{"compound": "Sc2Pd2AgAu", "space_group": "Amm2", "method": "r²SCAN+SOC", "density of states within about 0.2 eV of the Fermi level [states/eV per atom]": 0.561}